- Mn2Co3Ge (space group P-3m1): PBEsol unit-cell edge length a 3.989 Å, lattice parameter c 9.786 Å, calculated density 8.847 g/cm^3, avg. NN distance rNN 2.437 Å, separation of the closest pair of atoms 2.427 Å